Calculated properties

magnesium indium selenide [R3̄m, no. 166] / rev-vdW-DF2 / heat of formation -0.73 eV atom⁻¹
Al2 Lu1 Ni1 [Cmcm, no. 63] / SevenNet-l3i5 (machine-learned potential) / heat of formation -0.67 eV atom⁻¹
Co3 Ge1 O4 [I4̄2m, no. 121] / r2SCAN meta-GGA / heat of formation -0.99 eV atom⁻¹
Hg1 Li2 S2 Se2 Si1 [Fmm2, no. 42] / GGA-PBEsol / heat of formation -0.80 eV atom⁻¹